PBEsol run on intermetallic Mg3Zn8Sn (space group P3m1, no. 156), neutral Zn antisite on the Mg site (next to 3 Mg, 1 Sn and 12 Zn), 36-atom simulation cell, with respect to the elemental phases finished: formation enthalpy = 0.7 eV